Relaxed structures from a DFT study of these cases:
- bis(ethylcyclopentadienyl)ruthenium adsorbed on a full inhibitor layer of (tert-butyl)(dimethylamino)dimethylsilane (bound by SiMe2(tBu)(NMe2) → SiC8H20N* + ½ H2; 1.9 per nm²) on bare Ru(0001)
- the reaction Ru(EtCp)2 → C14H17Ru* + H* (by C-H scission; Ru(EtCp)2 = bis(ethylcyclopentadienyl)ruthenium) at a full inhibitor layer of (tert-butyl)(dimethylamino)dimethylsilane (bound by SiMe2(tBu)(NMe2) → SiC8H20N* + ½ H2; 1.9 per nm²) on bare Ru(0001)
- the reaction [C8H20NSi]* + Ru(EtCp)2 → EtCp* + [C8H20NSi]Ru(EtCp)* (Ru(EtCp)2 = bis(ethylcyclopentadienyl)ruthenium) at a full inhibitor layer of (tert-butyl)(dimethylamino)dimethylsilane (bound by SiMe2(tBu)(NMe2) → SiC8H20N* + ½ H2; 1.9 per nm²) on bare Ru(0001)
- bis(ethylcyclopentadienyl)ruthenium adsorbed on a full inhibitor layer of (tert-butyl)(dimethylamino)dimethylsilane (bound by SiMe2(tBu)(NMe2) → SiC8H20N* + ½ H2; 1.9 per nm²), less one molecule per cell, on bare Ru(0001)
- the reaction Ru(EtCp)2 → C14H17Ru* + H* (by C-H scission; Ru(EtCp)2 = bis(ethylcyclopentadienyl)ruthenium) at a full inhibitor layer of (tert-butyl)(dimethylamino)dimethylsilane (bound by SiMe2(tBu)(NMe2) → SiC8H20N* + ½ H2; 1.9 per nm²), less one molecule per cell, on bare Ru(0001)

They can include metastable forms and reference structures, such as a clean host or a free molecule. Learned potentials proposed many of the starting structures, and made any amorphous part.

A slab (C24H60N3Ru100Si3), relaxed in r2SCAN+rVV10 with the first 50 atoms held:
190
Lattice="13.485 0 0 -6.7425 11.6784 0 0 0 27.5" pbc="T T F"
Ru 0 1.557 6
Ru 2.697 1.557 6
Ru 5.394 1.557 6
Ru 8.091 1.557 6
Ru 10.788 1.557 6
Ru -1.349 3.893 6
Ru 1.348 3.893 6
Ru 4.045 3.893 6
Ru 6.742 3.893 6
Ru 9.439 3.893 6
Ru -2.697 6.229 6
Ru 0 6.229 6
Ru 2.697 6.229 6
Ru 5.394 6.229 6
Ru 8.091 6.229 6
Ru -4.046 8.564 6
Ru -1.349 8.564 6
Ru 1.348 8.564 6
Ru 4.045 8.564 6
Ru 6.742 8.564 6
Ru -5.394 10.9 6
Ru -2.697 10.9 6
Ru 0 10.9 6
Ru 2.697 10.9 6
Ru 5.394 10.9 6
Ru 1.348 0.779 8.126
Ru 4.045 0.779 8.126
Ru 6.742 0.779 8.126
Ru 9.439 0.779 8.126
Ru 12.136 0.779 8.126
Ru 0 3.114 8.126
Ru 2.697 3.114 8.126
Ru 5.394 3.114 8.126
Ru 8.091 3.114 8.126
Ru 10.788 3.114 8.126
Ru -1.349 5.45 8.126
Ru 1.348 5.45 8.126
Ru 4.045 5.45 8.126
Ru 6.742 5.45 8.126
Ru 9.439 5.45 8.126
Ru -2.697 7.786 8.126
Ru 0 7.786 8.126
Ru 2.697 7.786 8.126
Ru 5.394 7.786 8.126
Ru 8.091 7.786 8.126
Ru -4.046 10.121 8.126
Ru -1.349 10.121 8.126
Ru 1.348 10.121 8.126
Ru 4.045 10.121 8.126
Ru 6.742 10.121 8.126
Ru 2.696 1.565 10.247
Ru 4.05 3.901 10.248
Ru 0.004 6.221 10.249
Ru -1.342 8.56 10.248
Ru 4.036 8.565 10.247
Ru 6.736 8.562 10.249
Ru 0.003 1.568 10.251
Ru 5.398 1.564 10.252
Ru 8.089 1.562 10.252
Ru 10.784 1.553 10.252
Ru -1.334 3.89 10.258
Ru 1.343 3.888 10.261
Ru 6.739 3.905 10.258
Ru 9.444 3.892 10.251
Ru -2.693 6.222 10.253
Ru 2.696 6.227 10.261
Ru 5.401 6.225 10.262
Ru 8.079 6.227 10.251
Ru -4.06 8.556 10.251
Ru 1.347 8.572 10.263
Ru -5.394 10.916 10.251
Ru -2.683 10.892 10.251
Ru 0.01 10.89 10.252
Ru 2.688 10.89 10.258
Ru 5.386 10.9 10.253
Ru 1.339 0.754 12.329
Ru 4.058 0.796 12.281
Ru 6.736 0.819 12.276
Ru 9.46 0.791 12.292
Ru 12.105 0.753 12.274
Ru 2.729 3.128 12.306
Ru 5.392 3.094 12.29
Ru 8.096 3.09 12.293
Ru 10.768 3.123 12.292
Ru 9.479 5.434 12.274
Ru -1.364 5.462 12.29
Ru 1.373 5.469 12.294
Ru 4.017 5.46 12.294
Ru -2.686 7.767 12.282
Ru 0.003 7.752 12.308
Ru 2.706 7.756 12.292
Ru 5.367 7.801 12.306
Ru 8.119 7.788 12.33
Ru -4.045 10.122 12.275
Ru -1.364 10.141 12.33
Ru 4.067 10.126 12.29
Ru 6.723 10.122 12.283
Ru -0.01 3.102 12.4
Ru 6.761 5.444 12.4
Ru 1.346 10.138 12.402
C 1.207 0.311 14.413
C 8.57 7.88 14.415
C -1.67 10.473 14.416
H 2.854 3.503 14.549
H 0.271 7.45 14.542
H 4.979 7.718 14.549
H 9.275 0.368 14.59
H 11.23 3.171 14.585
H 7.818 3.457 14.586
H -3.924 7.458 14.645
H -6.392 11.336 14.645
H -1.804 11.542 14.65
N -0.144 3.017 14.727
N 6.899 5.364 14.728
N 1.346 10.293 14.728
H 7.535 0.666 14.829
H 11.839 1.514 14.825
H 5.488 3.799 14.811
H 8.95 4.812 14.826
H -0.795 5.019 14.815
H -4.902 8.927 14.759
H 3.408 9.861 14.814
H -2.581 9.956 14.759
H -4.63 11.461 14.755
H 0.961 4.824 14.909
H 4.781 5.417 14.909
H 2.364 8.435 14.906
C 8.367 0.011 15.109
C 11.991 2.562 15.106
C 7.967 4.421 15.106
C 0.008 4.399 15.233
C 5.626 4.803 15.232
C 2.47 9.473 15.232
Si 1.118 1.875 15.397
H 3.573 2.149 15.423
C 2.722 2.834 15.42
Si 7.256 7.026 15.398
H -1.259 7.501 15.42
C -0.24 7.897 15.415
C 5.624 7.938 15.419
H 5.794 9.017 15.421
Si -0.271 9.766 15.398
H 8.552 0.099 16.188
H 11.82 2.679 16.184
H 7.95 4.214 16.185
H 2.796 3.479 16.302
H -0.059 4.44 16.328
H 5.624 4.722 16.326
H 0.285 7.508 16.294
H 5.028 7.681 16.302
H 2.539 9.509 16.326
H 5.001 0.383 16.788
H -3.504 7.138 16.783
H 6.589 11.138 16.777
H 12.151 0.727 17.118
H 6.689 0.781 17.117
H 9.475 5.48 17.117
H -5.152 9.104 17.088
H -2.608 9.648 17.087
H -4.368 11.577 17.086
C 0.763 1.391 17.24
C 7.85 6.962 17.242
C -0.514 10.309 17.242
C 5.87 0.115 17.393
C 13.137 0.343 17.388
C 9.313 6.524 17.391
C 2.073 0.735 17.722
C 7.762 8.423 17.725
C -1.732 9.496 17.724
H 2.901 1.446 17.759
H -1.525 8.425 17.762
H 6.732 8.783 17.763
H -0.51 3.017 17.984
H 7.08 5.044 17.985
H 1.53 10.607 17.986
H 1.221 3.354 18.108
H 5.92 6.373 18.107
H 0.966 8.936 18.105
C 0.466 2.567 18.177
C 6.98 6.115 18.178
C 0.656 9.982 18.178
H 13.084 0.01 18.432
H 5.615 0.326 18.439
H 9.626 6.64 18.436
H 1.932 0.339 18.735
H 8.176 8.5 18.737
H -2.008 9.815 18.737
H 0.457 2.216 19.217
H 7.286 6.283 19.218
H 0.357 10.16 19.218

A slab (C24H60N3Ru100Si3), relaxed in r2SCAN+rVV10 with the first 50 atoms held:
190
Lattice="13.485 0 0 -6.7425 11.6784 0 0 0 27.5" pbc="T T F"
Ru 0 1.557 6
Ru 2.697 1.557 6
Ru 5.394 1.557 6
Ru 8.091 1.557 6
Ru 10.788 1.557 6
Ru -1.349 3.893 6
Ru 1.348 3.893 6
Ru 4.045 3.893 6
Ru 6.742 3.893 6
Ru 9.439 3.893 6
Ru -2.697 6.229 6
Ru 0 6.229 6
Ru 2.697 6.229 6
Ru 5.394 6.229 6
Ru 8.091 6.229 6
Ru -4.046 8.564 6
Ru -1.349 8.564 6
Ru 1.348 8.564 6
Ru 4.045 8.564 6
Ru 6.742 8.564 6
Ru -5.394 10.9 6
Ru -2.697 10.9 6
Ru 0 10.9 6
Ru 2.697 10.9 6
Ru 5.394 10.9 6
Ru 1.348 0.779 8.126
Ru 4.045 0.779 8.126
Ru 6.742 0.779 8.126
Ru 9.439 0.779 8.126
Ru 12.136 0.779 8.126
Ru 0 3.114 8.126
Ru 2.697 3.114 8.126
Ru 5.394 3.114 8.126
Ru 8.091 3.114 8.126
Ru 10.788 3.114 8.126
Ru -1.349 5.45 8.126
Ru 1.348 5.45 8.126
Ru 4.045 5.45 8.126
Ru 6.742 5.45 8.126
Ru 9.439 5.45 8.126
Ru -2.697 7.786 8.126
Ru 0 7.786 8.126
Ru 2.697 7.786 8.126
Ru 5.394 7.786 8.126
Ru 8.091 7.786 8.126
Ru -4.046 10.121 8.126
Ru -1.349 10.121 8.126
Ru 1.348 10.121 8.126
Ru 4.045 10.121 8.126
Ru 6.742 10.121 8.126
Ru 5.381 1.541 10.239
Ru 0.004 1.566 10.222
Ru 2.702 1.552 10.237
Ru 8.087 1.567 10.24
Ru 10.79 1.567 10.235
Ru 4.046 3.895 10.236
Ru 1.344 8.557 10.246
Ru 6.742 8.566 10.241
Ru -5.39 10.895 10.245
Ru -0.007 10.886 10.246
Ru 5.398 10.911 10.23
Ru -1.354 3.894 10.257
Ru 1.35 3.899 10.258
Ru 6.745 3.907 10.279
Ru 9.457 3.89 10.279
Ru -2.691 6.223 10.257
Ru -0.006 6.224 10.262
Ru 2.698 6.231 10.256
Ru 5.397 6.234 10.263
Ru 8.075 6.23 10.274
Ru -4.056 8.561 10.262
Ru -1.346 8.569 10.278
Ru 4.042 8.567 10.262
Ru -2.689 10.885 10.259
Ru 2.696 10.891 10.255
Ru 12.155 0.748 12.289
Ru 1.369 0.794 12.261
Ru 4.037 0.805 12.325
Ru 6.776 0.798 12.258
Ru 9.4 0.77 12.258
Ru 0.023 3.12 12.286
Ru 2.667 3.125 12.284
Ru 5.408 3.075 12.278
Ru 8.084 3.094 12.278
Ru -1.321 5.45 12.305
Ru 1.345 5.456 12.311
Ru 4.011 5.452 12.296
Ru 9.433 5.465 12.328
Ru -2.674 7.782 12.29
Ru 0.015 7.751 12.308
Ru 2.695 7.779 12.306
Ru 5.379 7.793 12.29
Ru -4.06 10.131 12.31
Ru 1.371 10.099 12.287
Ru 4.068 10.123 12.326
Ru 6.737 10.134 12.302
Ru 10.825 3.034 12.405
Ru 6.68 5.449 12.412
Ru 8.129 7.745 12.362
Ru -1.313 10.135 12.404
C 5.393 11.378 14.136
C 8.877 6.92 14.227
H 9.249 5.84 14.267
C 4.32 1.341 14.375
H 4.527 10.72 14.403
H 6.312 10.811 14.413
H -4.054 9.769 14.484
H 5.236 1.919 14.578
H 8.779 2.431 14.603
H 1.01 10.206 14.621
H 9.492 0.826 14.704
H 0.372 2.912 14.74
H 6.652 3.311 14.733
H 4.536 4.564 14.728
H -3.773 7.479 14.674
H 5.569 8.348 14.659
H 7.099 0.179 14.752
H 3.483 1.947 14.754
N 10.891 2.413 14.774
N 6.467 5.413 14.79
H 4.551 6.333 14.83
N -1.108 10.318 14.754
H -0.437 8.32 14.871
C 9.567 1.857 15.09
H 8.133 4.182 15.114
H 10.29 4.388 15.131
H -2.176 8.52 15.086
C 0.231 10.826 15.1
H -4.832 11.214 15.147
H -1.459 4.149 15.168
C 5.044 5.426 15.184
Si 12.124 1.181 15.294
H 1.11 1.437 15.325
C 7.06 4.165 15.284
C -1.208 8.957 15.323
C -4.003 10.521 15.297
Si 7.424 6.818 15.399
H 6.899 9.187 15.435
Si -2.389 11.458 15.362
C 0.255 2.102 15.471
C 11.073 3.707 15.458
C 6.286 8.286 15.489
H 9.375 1.833 16.171
H -4.192 9.968 16.219
H 0.403 10.784 16.184
H 4.925 5.352 16.273
H 6.866 4.02 16.353
H 5.72 8.308 16.425
H -1.063 8.96 16.409
H 4.134 10.252 16.412
H 0.342 2.547 16.468
H 11.023 3.61 16.548
H 5.332 2.29 16.832
H 9.995 5.82 16.834
H 6.681 10.789 16.792
H 2.913 11.456 16.828
H 6.649 1.13 17.012
C 11.727 0.486 17.069
H 2.903 1.623 17.061
H -4.034 8.202 17.136
C 3.902 11.077 17.09
C 4.629 0.265 17.221
H 8.838 4.548 17.238
C 7.996 6.582 17.245
C 5.653 1.398 17.373
C 9.13 5.576 17.454
C 6.302 11.508 17.522
H 7.834 8.754 17.616
H 2.512 0.038 17.744
H 0.339 0.57 17.702
C 3.275 0.817 17.701
C 8.555 7.939 17.704
H 10.396 1.994 17.966
H 6.446 5.213 17.992
H -0.722 10.426 17.987
C 11.379 1.546 18.124
H 5.995 6.917 18.094
H -2.423 9.946 18.075
H 3.83 10.656 18.101
H 12.115 2.352 18.162
C 6.83 6.218 18.175
C -1.736 10.793 18.16
H 5.748 1.67 18.432
H 9.458 5.607 18.5
H 6.138 10.965 18.46
H 3.385 1.226 18.713
H 8.85 7.872 18.758
H 11.36 1.077 19.116
H 7.174 6.244 19.217
H -1.778 11.14 19.2

A slab (C38H78N3Ru101Si3), relaxed in r2SCAN+rVV10 with the first 50 atoms held:
223
Lattice="13.485 0 0 -6.7425 11.6784 0 0 0 30" pbc="T T F"
Ru 0 1.557 6
Ru 2.697 1.557 6
Ru 5.394 1.557 6
Ru 8.091 1.557 6
Ru 10.788 1.557 6
Ru -1.349 3.893 6
Ru 1.348 3.893 6
Ru 4.045 3.893 6
Ru 6.742 3.893 6
Ru 9.439 3.893 6
Ru -2.697 6.229 6
Ru 0 6.229 6
Ru 2.697 6.229 6
Ru 5.394 6.229 6
Ru 8.091 6.229 6
Ru -4.046 8.564 6
Ru -1.349 8.564 6
Ru 1.348 8.564 6
Ru 4.045 8.564 6
Ru 6.742 8.564 6
Ru -5.394 10.9 6
Ru -2.697 10.9 6
Ru 0 10.9 6
Ru 2.697 10.9 6
Ru 5.394 10.9 6
Ru 1.348 0.779 8.126
Ru 4.045 0.779 8.126
Ru 6.742 0.779 8.126
Ru 9.439 0.779 8.126
Ru 12.136 0.779 8.126
Ru 0 3.114 8.126
Ru 2.697 3.114 8.126
Ru 5.394 3.114 8.126
Ru 8.091 3.114 8.126
Ru 10.788 3.114 8.126
Ru -1.349 5.45 8.126
Ru 1.348 5.45 8.126
Ru 4.045 5.45 8.126
Ru 6.742 5.45 8.126
Ru 9.439 5.45 8.126
Ru -2.697 7.786 8.126
Ru 0 7.786 8.126
Ru 2.697 7.786 8.126
Ru 5.394 7.786 8.126
Ru 8.091 7.786 8.126
Ru -4.046 10.121 8.126
Ru -1.349 10.121 8.126
Ru 1.348 10.121 8.126
Ru 4.045 10.121 8.126
Ru 6.742 10.121 8.126
Ru 0.002 1.565 10.232
Ru 4.05 3.892 10.242
Ru -2.695 6.216 10.247
Ru 2.698 6.212 10.247
Ru 6.741 8.565 10.217
Ru -5.387 10.902 10.232
Ru -2.691 10.899 10.234
Ru 0.007 10.891 10.246
Ru 2.69 10.898 10.249
Ru 5.403 10.919 10.227
Ru 2.704 1.549 10.254
Ru 5.386 1.546 10.265
Ru 8.081 1.565 10.25
Ru 10.796 1.566 10.251
Ru -1.361 3.887 10.281
Ru 1.348 3.9 10.268
Ru 6.745 3.904 10.288
Ru 9.449 3.89 10.284
Ru -0.003 6.226 10.253
Ru 5.401 6.221 10.254
Ru 8.08 6.229 10.267
Ru -4.059 8.566 10.257
Ru -1.343 8.573 10.256
Ru 1.352 8.573 10.25
Ru 4.033 8.567 10.266
Ru 1.346 0.748 12.27
Ru 12.145 0.729 12.322
Ru 6.761 0.758 12.312
Ru 9.397 0.777 12.263
Ru 0.006 3.078 12.29
Ru 2.703 3.092 12.314
Ru 5.402 3.086 12.314
Ru 8.074 3.112 12.286
Ru -1.349 5.43 12.303
Ru 1.346 5.443 12.317
Ru 4.056 5.461 12.281
Ru 9.428 5.463 12.321
Ru 2.757 7.739 12.296
Ru -2.716 7.839 12.269
Ru -0.02 7.778 12.3
Ru 5.405 7.789 12.261
Ru 8.128 7.784 12.338
Ru 4.116 10.109 12.297
Ru 6.762 10.106 12.263
Ru -4.031 10.152 12.29
Ru -1.386 10.158 12.28
Ru 4.025 0.813 12.39
Ru 10.786 3.057 12.405
Ru 6.707 5.476 12.418
Ru 1.314 10.088 12.458
H 2.805 9.341 13.241
C 3.922 2.149 14.14
C 8.99 7.127 14.192
H 4.832 2.782 14.345
H 3.051 2.885 14.269
H 9.322 6.051 14.296
C 12.033 0.05 14.36
H 9.384 0.927 14.444
H -0.193 3.323 14.381
H 6.779 0.414 14.497
H 8.531 2.484 14.487
H 5.693 8.711 14.517
H -1.073 5.221 14.628
C -0.539 7.408 14.561
H -3.66 7.724 14.601
H -1.507 7.881 14.623
C 0.973 9.549 14.58
H 4.457 11.047 14.601
H 6.208 11.193 14.631
C -0.302 5.984 14.663
C 0.742 8.103 14.666
N 10.623 2.598 14.836
H 4.57 4.966 14.815
N 6.547 5.715 14.829
H 4.702 6.726 14.797
H 0.043 10.064 14.778
C 9.343 1.909 14.949
C 1.117 5.784 14.852
C 1.733 7.083 14.926
H -4.06 10.681 14.939
H 1.472 0.257 15.027
H 6.613 3.623 14.959
H 10.131 4.636 15.029
H 1.609 4.836 15.007
H 0.9 2.157 15.141
H 2.781 7.266 15.101
H 8.16 4.424 15.16
C 5.133 5.82 15.221
C -0.042 2.681 15.272
Si 7.514 7.156 15.335
H 7.048 9.529 15.269
Si 11.966 1.552 15.422
C 7.106 4.489 15.406
C 6.403 8.65 15.351
H 2.995 9.452 15.361
H -1.95 9.759 15.445
H 2.28 11.045 15.435
C 2.059 9.989 15.535
C -4.402 11.528 15.548
C 6.457 0.65 15.554
H 6.464 1.736 15.63
C 10.555 3.832 15.628
Si 3.749 1.068 15.687
N 5.179 0.128 15.911
H 9.067 1.725 15.998
H -1.945 4.15 15.965
H 0.067 3.378 16.106
H 7.242 0.259 16.21
H 5.009 5.829 16.313
H 5.836 8.729 16.284
C -1.674 10.415 16.286
H 9.936 3.683 16.515
H 6.983 4.452 16.495
H -4.727 11.15 16.517
Ru 0.278 6.896 16.553
H 1.762 9.799 16.578
H 2.498 3.804 16.728
H -0.729 10.052 16.691
H 5.053 3.592 16.835
H -3.449 6.201 16.816
H -4.063 8.779 16.769
H 3.896 10.949 17.044
H 6.383 11.05 17.003
H -2.436 10.288 17.06
C 8.079 7.096 17.193
C 11.81 1.091 17.307
H 0.506 0.854 17.406
C 3.624 2.036 17.36
H 1.496 2.519 17.41
C 2.463 3.012 17.482
H 8.836 5.07 17.465
C 9.191 6.098 17.503
C -4.844 8.498 17.482
H 7.87 9.269 17.451
C 13.084 0.284 17.602
H 9.664 0.651 17.562
H 5.793 2.19 17.628
C 4.91 2.831 17.602
C 10.639 0.17 17.661
H -2.036 7.997 17.946
H 3.515 5.698 18.05
H 6.091 7.536 18.013
H -0.877 2.996 18.062
H -1.617 5.339 18.148
H 6.524 5.825 18.078
C -1.089 7.514 18.131
H 10.853 2.847 18.213
C -0.868 6.11 18.239
C 6.921 6.841 18.162
H 3.026 8.17 18.197
C 11.793 2.294 18.259
C 0.169 8.168 18.321
H 0.335 9.234 18.342
H 2.583 0.419 18.436
H 4.351 0.316 18.501
C 3.503 1.005 18.494
H 2.509 3.495 18.465
C 0.524 5.902 18.483
H 9.569 6.272 18.519
C 1.174 7.177 18.546
H -4.401 8.518 18.486
H 4.849 3.348 18.569
H 1.001 4.943 18.604
H 3.991 11.529 18.708
H 6.358 11.672 18.66
C 2.598 7.46 18.913
C 3.463 6.215 19.01
H 7.268 6.966 19.196
H 11.911 1.944 19.292
H 4.477 6.465 19.319
H 3.495 1.526 19.46
H 3.057 5.513 19.742
H 2.598 7.976 19.882

A slab (C38H78N3Ru101Si3), relaxed in r2SCAN+rVV10 with the first 50 atoms held:
223
Lattice="13.485 0 0 -6.7425 11.6784 0 0 0 30" pbc="T T F"
Ru 0 1.557 6
Ru 2.697 1.557 6
Ru 5.394 1.557 6
Ru 8.091 1.557 6
Ru 10.788 1.557 6
Ru -1.349 3.893 6
Ru 1.348 3.893 6
Ru 4.045 3.893 6
Ru 6.742 3.893 6
Ru 9.439 3.893 6
Ru -2.697 6.229 6
Ru 0 6.229 6
Ru 2.697 6.229 6
Ru 5.394 6.229 6
Ru 8.091 6.229 6
Ru -4.046 8.564 6
Ru -1.349 8.564 6
Ru 1.348 8.564 6
Ru 4.045 8.564 6
Ru 6.742 8.564 6
Ru -5.394 10.9 6
Ru -2.697 10.9 6
Ru 0 10.9 6
Ru 2.697 10.9 6
Ru 5.394 10.9 6
Ru 1.348 0.779 8.126
Ru 4.045 0.779 8.126
Ru 6.742 0.779 8.126
Ru 9.439 0.779 8.126
Ru 12.136 0.779 8.126
Ru 0 3.114 8.126
Ru 2.697 3.114 8.126
Ru 5.394 3.114 8.126
Ru 8.091 3.114 8.126
Ru 10.788 3.114 8.126
Ru -1.349 5.45 8.126
Ru 1.348 5.45 8.126
Ru 4.045 5.45 8.126
Ru 6.742 5.45 8.126
Ru 9.439 5.45 8.126
Ru -2.697 7.786 8.126
Ru 0 7.786 8.126
Ru 2.697 7.786 8.126
Ru 5.394 7.786 8.126
Ru 8.091 7.786 8.126
Ru -4.046 10.121 8.126
Ru -1.349 10.121 8.126
Ru 1.348 10.121 8.126
Ru 4.045 10.121 8.126
Ru 6.742 10.121 8.126
Ru 0.002 1.562 10.232
Ru 5.382 1.553 10.249
Ru 8.083 1.567 10.248
Ru 10.8 1.57 10.245
Ru 4.049 3.895 10.241
Ru -2.69 6.217 10.248
Ru 1.349 8.575 10.237
Ru 6.739 8.563 10.226
Ru -5.389 10.901 10.235
Ru -2.695 10.897 10.231
Ru -0.001 10.898 10.241
Ru 2.691 10.9 10.24
Ru 5.394 10.914 10.246
Ru 2.705 1.546 10.256
Ru -1.358 3.889 10.279
Ru 1.353 3.895 10.276
Ru 6.747 3.909 10.287
Ru 9.45 3.89 10.282
Ru -0.003 6.224 10.254
Ru 2.701 6.216 10.262
Ru 5.4 6.222 10.257
Ru 8.079 6.232 10.265
Ru -4.06 8.567 10.257
Ru -1.346 8.574 10.256
Ru 4.033 8.567 10.262
Ru 12.153 0.727 12.319
Ru 1.356 0.753 12.272
Ru 6.749 0.784 12.295
Ru 9.417 0.786 12.263
Ru 0.008 3.075 12.289
Ru 2.706 3.086 12.316
Ru 5.409 3.083 12.312
Ru 8.087 3.113 12.292
Ru -1.346 5.431 12.308
Ru 1.355 5.437 12.315
Ru 4.061 5.457 12.288
Ru 9.435 5.464 12.314
Ru -2.722 7.835 12.277
Ru -0.019 7.786 12.295
Ru 2.739 7.768 12.285
Ru 5.383 7.793 12.267
Ru 8.134 7.784 12.336
Ru 4.084 10.094 12.281
Ru 6.75 10.109 12.276
Ru -4.03 10.156 12.291
Ru -1.389 10.157 12.284
Ru 4.048 0.809 12.385
Ru 10.789 3.055 12.412
Ru 6.713 5.486 12.419
Ru 1.357 10.055 12.44
H 1.342 11.644 13.308
C 4.063 2.07 14.171
C 9.064 7.121 14.166
C 12.142 0.041 14.347
H 3.163 2.744 14.332
H 4.939 2.767 14.329
H 9.384 6.039 14.267
H -0.066 3.304 14.418
C 1.206 9.449 14.54
H 9.486 0.931 14.648
H 8.627 2.461 14.63
H -1.123 5.278 14.622
C -0.305 5.992 14.637
C -0.447 7.432 14.562
H -3.565 7.706 14.557
C 0.884 8.028 14.609
H 5.81 8.723 14.558
H 4.606 11.005 14.609
H 6.35 11.226 14.596
H -1.369 7.984 14.675
H 4.653 5.006 14.806
C 1.106 5.689 14.763
N 6.64 5.724 14.849
C 1.815 6.941 14.815
H 0.319 10.017 14.819
N 10.726 2.611 14.881
H 1.539 4.716 14.927
H 6.687 1.516 14.997
H 6.707 3.628 14.978
H 10.297 4.67 15.042
H 4.816 6.757 15
H 2.878 7.049 14.96
H 1.753 0.166 15.15
C 9.455 1.928 15.102
H 0.998 2.094 15.149
H 8.268 4.424 15.056
H 3.298 9.259 15.066
H -3.771 10.591 15.061
C 0.065 2.636 15.291
C 5.24 5.799 15.294
H 7.184 9.539 15.279
H 7.519 0.037 15.417
Si 12.059 1.534 15.421
C 7.235 4.495 15.381
Si 7.617 7.162 15.353
C 6.528 8.671 15.385
C 2.4 9.791 15.399
H 2.631 10.85 15.363
C 10.709 3.863 15.648
Si 4.023 1.002 15.746
C -4.113 11.442 15.664
C 6.76 0.737 15.76
N 5.487 0.081 15.924
H -1.78 4.159 15.971
H 0.173 3.305 16.149
H 9.238 1.824 16.175
H 5.98 8.769 16.328
H 3.198 3.935 16.417
H 5.152 5.676 16.382
H 2.22 9.52 16.45
H 10.099 3.751 16.543
H 7.194 4.462 16.476
Ru 0.431 6.821 16.507
H -0.52 9.895 16.576
H -4.423 11.085 16.645
H 7.139 1.19 16.69
H -3.317 6.226 16.845
H -3.93 8.759 16.829
C -1.202 10.689 16.9
H 5.699 3.179 16.968
H -2.188 10.242 17.035
H 4.326 10.726 16.972
H 6.768 11.255 16.992
H 1.88 2.956 17.064
C 2.911 3.261 17.231
C 8.193 7.086 17.212
C 11.908 1.033 17.291
H 9.854 0.246 17.422
C 3.853 2.071 17.366
H 0.599 1.176 17.471
H 8.981 5.067 17.47
C 9.317 6.102 17.521
C -4.734 8.486 17.52
H 7.988 9.263 17.471
C -0.197 0.445 17.615
C 4.144 11.61 17.585
C 5.218 2.632 17.777
H -0.85 11.036 17.888
H 3.468 6.155 17.994
H 6.186 7.487 18.022
H 3.379 7.907 18.041
H 5.899 1.847 18.109
H -1.134 3.035 18.081
H 6.66 5.787 18.099
H 10.643 2.585 18.189
H 2.939 3.844 18.16
C 7.032 6.812 18.177
C -0.709 7.542 18.227
H -1.608 8.134 18.154
C 11.664 2.202 18.253
H -1.493 5.448 18.265
C -0.649 6.12 18.288
C 0.631 8.04 18.3
H 0.923 9.08 18.303
H 2.359 0.814 18.382
H 1.09 4.729 18.437
C 0.722 5.741 18.376
C 1.528 6.926 18.38
C 3.366 1.2 18.534
H 9.681 6.273 18.543
C 3.015 6.995 18.526
H -4.317 8.497 18.535
H 5.089 3.328 18.617
H 4.23 11.306 18.637
H 13.32 0.122 18.664
H 4.026 0.349 18.714
H 7.373 6.952 19.211
H 11.816 1.863 19.286
H 3.352 1.799 19.454
C 3.453 6.971 19.992
H 4.54 7.024 20.074
H 3.119 6.054 20.481
H 3.028 7.815 20.539
